{"compound": "MgIr4(110) surface", "space_group": "I4/m, tetragonal", "system": "17.2 Å thick", "method": "HSE06", "D(E) averaged from about 0.2 eV below to about 0.2 eV above EF [states/eV per atom]": 0.477}
{"compound": "Ca2Mg3Y(110) surface", "space_group": "P4/mmm, tetragonal", "system": "10.8 Å thick", "method": "HISS", "D(E) averaged from about 0.2 eV below to about 0.2 eV above EF [states/eV per atom]": 0.651}
{"compound": "Ti2NbB4(100) surface", "space_group": "Immm, orthorhombic", "system": "7.6 Å thick", "method": "r2SCAN+SOC", "D(E) averaged from about 0.2 eV below to about 0.2 eV above EF [states/eV per atom]": 0.472}
{"compound": "FeGa2Al6(10-10) surface", "space_group": "P-62m, hexagonal", "system": "12.1 Å thick", "method": "r2SCAN", "D(E) averaged from about 0.2 eV below to about 0.2 eV above EF [states/eV per atom]": 0.291, "spin polarization P close to the Fermi level [%]": 7.17, "largest on-site spin moment [μB]": 1.305}
{"compound": "PtBi2Se(11-20) surface", "space_group": "R-3m, rhombohedral", "system": "4.0 Å thick", "method": "r2SCAN+SOC", "D(E) averaged from about 0.2 eV below to about 0.2 eV above EF [states/eV per atom]": 0.267}
{"compound": "Sr3Au2Sn2(001) surface", "space_group": "C2/m, monoclinic", "system": "22.7 Å thick", "method": "optB88-vdW", "D(E) averaged from about 0.2 eV below to about 0.2 eV above EF [states/eV per atom]": 0.697}
{"compound": "Zr4N(110) surface", "space_group": "Cmce, orthorhombic", "system": "5.6 Å thick", "method": "r2SCAN+rVV10", "D(E) averaged from about 0.2 eV below to about 0.2 eV above EF [states/eV per atom]": 1.027}
{"compound": "CaNiSi2", "space_group": "P63/mmc", "system": "(11-20) surface, 3.8 Å film", "method": "PBEsol", "D(E) averaged from about 0.2 eV below to about 0.2 eV above EF [states/eV per atom]": 0.799}
{"compound": "IrNi3Se8", "space_group": "P-3m1", "system": "sheet, 2 layers", "method": "r2SCAN+D3(BJ)", "D(E) averaged from about 0.2 eV below to about 0.2 eV above EF [states/eV per atom]": 0.345}
{"compound": "ScIrSn", "space_group": "P-62m", "method": "PBEsol", "D(E) averaged from about 0.2 eV below to about 0.2 eV above EF [states/eV per atom]": 0.556}
{"compound": "MgRhCoSi(110) surface", "space_group": "F-43m, cubic", "system": "8.2 Å thick", "method": "LDA", "D(E) averaged from about 0.2 eV below to about 0.2 eV above EF [states/eV per atom]": 0.644}
{"compound": "Ir4Co5", "space_group": "I4/mmm", "system": "(100) surface, 7.7 Å film", "method": "HSE06", "D(E) averaged from about 0.2 eV below to about 0.2 eV above EF [states/eV per atom]": 0.496, "spin polarization P close to the Fermi level [%]": -6.30, "largest on-site spin moment [μB]": 2.312}